## H-covered diamond(001)-2×1, neutral Ge atom on C's site, A = 1.01 nm² per surface cell
ωB97M-V//r²SCAN+rVV10 results
remark: r2SCAN+rVV10 missed its lab check
segregation energy from the ninth atomic layer to the sixth atomic layer (negative if favourable): -0.04 eV

## Pd(111) (clean surface), surface Pd atom (bonded to 9 Pd, and to C of the adsorbate; 0.1 Å above the adsorbate-free surface's top heavy atom) beside the adsorbed product of the step ZnEt2 → ZnEt* + Et*, coverage 0.95 × 10¹⁴ cm⁻²
r²SCAN+rVV10 results
remark: the product may have lower forms
shortest bond length Pd-Pd: 2.74 Å
longest bond length Pd-Pd: 2.86 Å
bond length Pd-C (to the adsorbate): 2.04 Å

## MgO, Li-Li pair (Li_Mg–Li_Mg), charge -1, spin 1/2, about C2v symmetry, nucleus: O with 6 Mg at 2.10 to 2.17 Å, 2.78 Å from the atom with the most spin
r²SCAN on HSE06 geometries results
remark: HSE06, which gave the structure, may spread the hole too far; in a test radical the isotropic part was over 25% off the all-electron value
isotropic ¹⁷O hyperfine coupling a: -16.4 MHz
axial ¹⁷O hyperfine coupling b (A∥ = a + 2b): -18.2 MHz

## hydroxylated α-Al2O3(0001), with 15.3 bridging OH per nm², reaction O-H* + In(acac)3 → O-In(acac)2* + Hacac (first ligand exchange), 1.37 nm² cell
r²SCAN+rVV10 results
remark: crowded by its periodic images; charges from the smooth valence density
Bader charge of the reacting H atom at the transition state: 0.69 e
Bader charge of the reacting In atom at the transition state: 2.05 e

## zinc-blende ZnSe (F-43m), As on Se's site, charge -1, no free-carrier scattering, 1e20 defects/cm³
r²SCAN + T-matrix and Boltzmann transport results
remark: this method missed its lab check on dopants that give free carriers; the change in the bonds probably reaches beyond the atoms calculated
mean phonon-defect scattering rate from the mass change alone (0.5 THz): 6.7e-05 ns⁻¹
mean phonon-defect scattering rate from the mass change alone (1 THz): 0.0014 ns⁻¹
mean phonon-defect scattering rate from the mass change alone (1.5 THz): 0.011 ns⁻¹
mean phonon-defect scattering rate from the mass change alone (2 THz): 0.054 ns⁻¹
mean phonon-defect scattering rate from the mass change alone (3 THz): 0.055 ns⁻¹

## HfO2 (Pca21), C on O's site next to interstitial H, charge 0, spin 1/2, on the O site with 3 Hf at a mean 2.10 Å, about C1 symmetry, nucleus: Hf with 6 O at 2.04 to 2.22 Å, 1 C at 2.29 Å and 1 H at 2.47 Å, 2.29 Å from the atom with the most spin
HSE06 results
remark: this charge is never the stable one; the electron may be partly the host's own
net spin on the atom (in its Voronoi cell): 0.069 electrons
net s spin on the atom (in its PAW sphere): 0.003 electrons
net p spin on the atom (in its PAW sphere): 0.008 electrons
net d spin on the atom (in its PAW sphere): 0.052 electrons

## Si(100)-2×1 surface saturated with H–Si–Si–NH2 dimers, all oriented the same way within a row, surface N atom (bonded to 2 H and Si, and to Al of the adsorbate; donating an H bond to N; 0.1 Å below the adsorbate-free surface's top heavy atom) beside intact adsorbed AlEt3, coverage 0.85 × 10¹⁴ cm⁻²
PBEsol ΔSCF on r²SCAN+rVV10 geometries results
remark: its lab check passed, but had no case like this
core-level N 1s binding energy (from the vacuum level of the adsorbate-free surface, calibrated to one measured line): 403.09 eV

## unmodified ruthenium (10-10), ordered monolayer of the thiol C12H26S (R-SH → RS* + ½ H2, R = dodecyl), coverage 4.36 molecules nm⁻², 1 per surface cell
BEEF-vdW on rev-vdW-DF2 geometries results
remark: this kind of calculation missed its lab check; such changes were mostly too negative
change in work function on coating: -0.92 eV

## Al(111) (clean surface), surface Al atom (bonded to H and 8 Al; 0.3 Å above the adsorbate-free surface's top heavy atom) beside the adsorbed product of the step SiH4 → SiH3* + H*, coverage 0.91 × 10¹⁴ cm⁻²
r²SCAN ΔSCF on r²SCAN+rVV10 geometries results
remark: its lab check passed, but had no case like this; the product may have lower forms
core-level Al 2p3/2 binding energy (from the Fermi level, calibrated to one measured line): 72.43 eV
core-level Al 2p3/2 binding-energy shift (relative to the substrate's own line): -0.22 eV
initial-state part of the Al 2p3/2 shift (relative to the substrate's own line): -0.31 eV
final-state (screening) part of the Al 2p3/2 shift (relative to the substrate's own line): 0.09 eV

## AlN, Ti atom occupying an Al lattice site, charge 0, spin 1/2, about Cs symmetry, nucleus: Al with 4 N at 1.86 to 1.90 Å, 3.17 Å from the atom with the most spin, mean of 2 alike
HSE06 results
remark: the isotropic part lacks core polarization
principal ²⁷Al hyperfine value (smallest in size): 11.7 MHz
principal ²⁷Al hyperfine value (middle in size): 12.4 MHz
principal ²⁷Al hyperfine value (largest in size): 15.2 MHz

## C-type Y2O3, Sb atom occupying an Y lattice site, minimum-energy configuration at every charge state
HSE06 results
remark: its two charges lie on unlike sites or axes; not checked against measurements
transition level above the valence band top at a hydrostatic volume change of -1.5% (0/-2): 4.582 eV
transition level above the valence band top at a hydrostatic volume change of +1.5% (0/-2): 4.415 eV
transition level above the valence band top at -2% biaxial strain in the (001) plane in the most favourable orientation (0/-2): 4.566 eV
transition level above the valence band top at +2% biaxial strain in the (001) plane in the most favourable orientation (0/-2): 4.309 eV
transition level above the valence band top at -1% strain under uniaxial stress along [110] in the most favourable orientation (0/-2): 4.501 eV
transition level above the valence band top at +1% strain under uniaxial stress along [110] in the most favourable orientation (0/-2): 4.460 eV

## elementary step Al(CH3)2Cl* + RuF5* → Al(CH3)2ClF* + RuF4* on Al/Ru-terminated RuAl(110)
rev-vdW-DF2 results
remark: this method missed its lab check; the path may rise further; only an estimate, as no saddle converged; further bonds break past the saddle
activation barrier from the separately adsorbed reactants: 0.25 eV

## a regular Si-O bond near the interface of amorphous SiO2 on β-Ga2O3(-201), 1.7 Å into the amorphous SiO2 from interface 1, total charge 0, reaction: Si-O + H2O → Si-OH + H-O
r2SCAN results
remark: one path at one site in one model; the bonds that change differ from those named; only H's modes are counted, with one too many at the saddle; not checked against measurements
zero-point correction to the forward barrier (with hydrogen): 0.006 eV
zero-point correction to the forward barrier (with deuterium): 0.004 eV
zero-point correction to the reverse barrier (with hydrogen): 0.072 eV
zero-point correction to the reverse barrier (with deuterium): 0.051 eV
zero-point correction to the reaction energy (with hydrogen): -0.066 eV
zero-point correction to the reaction energy (with deuterium): -0.046 eV

## 4H-SiC (P63mc, No. 186), O-H pair (O_C–H_i), cubic-like C lattice site (k), N↑ − N↓ = 1 at charge 0 and 0 at charge -1 (moments in μB), local-minimum but not lowest-energy structure at charge 0
HSE06 results
remark: one vibration describes it poorly; such barriers missed their lab check, and real ones can be far lower
classical capture barrier from the configuration-coordinate curves (electron capture at charge 0): 0.28 eV

## amorphous InGaZnO4 surface model (OH coverage = 6.9 nm⁻²), band of the O-H stretch of hydrogen-bonded OH bonded to Ga and In (the higher in wavenumber of 2 such; one mode per cell) at the reacting site after the step O-H* + WF6 → O-WF5* + HF, in-plane cell area of 1.2 nm²
rev-vdW-DF2 results
remark: such values missed their lab check in r2SCAN+rVV10; one small patch, and a learned potential made the glass; the product may have lower forms
harmonic wavenumber: 3509 cm-1

## Si4O5N2 on (001) silicon, Si atom (bonded to 3 O at 1.59 to 1.78 Å and 1 Si at 2.32 Å; 1.7 Å from the defect's centre; 0.9 Å into the amorphous Si4O5N2 from the interface) at an N vacancy (charge +1; 1.9 Å into the amorphous Si4O5N2 from the interface) in a stack
HSE06 ΔSCF results
remark: atoms' shifts narrowly missed their lab check; one small model of the interface; atoms move off their sites; the frozen core made Si's shifts 12% too large in test molecules; includes this model's interface dipole
core-level Si 2p binding-energy shift (relative to the mean line inside the Si without the defect): 3.35 eV